Computed values

hcp Ru asymmetric 70° GB (10 6̄ 4̄ 1)/(8 6̄ 2̄ 9̄) with interstitial H, site ranked 58 of 112 from the most stable by a learned potential, 0.99 solute atoms per nm²
functional: DFT (PBEsol)
remark: not checked against measurements; it moved off that site as it relaxed
solute energy relative to that at its most favourable site in bulk Ru (negative values indicate a segregation tendency): -0.26 eV